Calculated properties

* TiPt6Pd [P4/mmm], +2% biaxial strain in the (001) plane: EAM (force field) lowest optical phonon at the zone centre (negative if imaginary) 63.34 cm⁻¹